Computed values

Compound, Space group, System, Functional, Remark, Result
Al4PAs3, R3m, at 6 GPa, DFT-PBEsol, -, minimum optical phonon frequency ω_min at the Γ point (imaginary modes negative) 53.60 cm^-1; average lattice thermal conductivity at 300 K 38.97 W m⁻¹ K⁻¹; lattice thermal conductivity perpendicular to the c axis at 300 K 42.01 W m⁻¹ K⁻¹; average κ_L at 300 K (isotopically pure) 38.97 W m⁻¹ K⁻¹
LaLuScCu3, No. 139, -, MACE-MPA-0 (machine-learned potential), -, minimum optical phonon frequency ω_min at the Γ point (imaginary modes negative) 24.77 cm^-1
Be3MgSeTe3, No. 160, -, SevenNet-l3i5 (machine-learned potential), -, single-crystal elastic constant C44 11.81 GPa; isotropic Poisson ratio (VRH) 0.328; longitudinal wave speed c_L in a polycrystal 3.805 km/s; aggregate shear-wave velocity V_S 1.926 km/s; Debye temperature from elastic constants 223.1 K
ZrVGa, No. 139, -, DFT-HSE06, -, volume 17 Å³/atom
TbFCl2, C2/c, -, DFT-PBEsol, -, lattice constant a 8.800 Å; cell parameter along the b axis 5.814 Å; c 6.767 Å; ρ 5.069 g cm⁻³; average nearest-neighbor distance 2.477 Å; β (conventional cell) 109.7 degrees
MgSc2N, No. 166, -, MACE-MPA-0 (machine-learned potential), -, minimum optical phonon frequency ω_min at the Γ point (imaginary modes negative) 106.4 cm^-1
RhCu5, No. 155, -, DFT-PBEsol, -, in-plane ρλ product 10.30 10⁻¹⁶ Ω m²; ρ_0λ along c 11.39 10⁻¹⁶ Ω m²; isotropic Poisson ratio (VRH) 0.355; longitudinal wave speed c_L in a polycrystal 5.172 km/s; aggregate shear-wave velocity V_S 2.452 km/s; Debye temperature from elastic constants 360.6 K
Ca2MgSe3, No. 71, -, DFT-HSE06, -, theoretical minimum direct band gap 3.380 eV; median ħω of optical transitions 6.853 eV
MoVAl6, No. 123, -, DFT-PBEsol, -, volume 15 Å³/atom
La2Zr2O5S2, No. 139, at p = 6 GPa, PET-MAD-S 1.6 (machine-learned potential), without LO-TO splitting, highest Γ-point phonon frequency 859 cm^-1
InPS2Se2, P1, -, PET-OMAD-S (machine-learned potential), without LO-TO splitting, highest Γ-point phonon frequency 520 cm^-1
FrK2F3, No. 164, uniaxial strain ∥ [0001]: +1.2%, PBEsol+SOC, -, theoretical bandgap 5.0 eV
Ti2ZnGe, No. 139, -, WC+SOC, -, mean density of states in a window of roughly ±0.2 eV centred on E_F 0.714 states/eV per atom; average v_F 3.394 10⁵ m/s
MgBe4S2Se3, No. 44, with the lattice vectors of CdBe4S2Se3, DFT-r2SCAN, -, ε_s 8
La2C2N4IBr, No. 6, -, DFT-r2SCAN, -, electron effective mass 1.86 m_e
CdZn4Se4Te, No. 44, at p = 1 GPa, DFT-r2SCAN, without LO-TO splitting, highest Γ-point phonon frequency 232 cm^-1